Simulation summary

- gaseous SiHClBrI⁻, doublet, anion of: bromochloroiodosilane: ωB97X-D3(BJ) integrated spin density on the H atom (Hirshfeld partitioning) 0.03, integrated spin density on the Cl atom (Hirshfeld partitioning) 0.05, integrated spin density on the Br atom (Hirshfeld partitioning) 0.18, integrated spin density on the I atom (Hirshfeld partitioning) 0.26
- gaseous Mo(O)HCl, name: chlorohydridooxomolybdenum: ωB97X-D3(BJ) integrated spin density on the H atom (Hirshfeld partitioning) 0.02, integrated spin density on the Cl atom (Hirshfeld partitioning) 0.07
- gaseous SiHFBrI⁻, doublet, anion of: bromofluoroiodosilane: ωB97X-D3(BJ) integrated spin density on the H atom (Hirshfeld partitioning) 0.04, integrated spin density on the F atom (Hirshfeld partitioning) 0.03, integrated spin density on the Br atom (Hirshfeld partitioning) 0.18, integrated spin density on the I atom (Hirshfeld partitioning) 0.24
- gaseous SiHFBrI⁺, doublet, cation of: bromofluoroiodosilane: ωB97X-D3(BJ) integrated spin density on the H atom (Hirshfeld partitioning) 0.00, integrated spin density on the F atom (Hirshfeld partitioning) 0.00, integrated spin density on the Br atom (Hirshfeld partitioning) 0.28, integrated spin density on the I atom (Hirshfeld partitioning) 0.71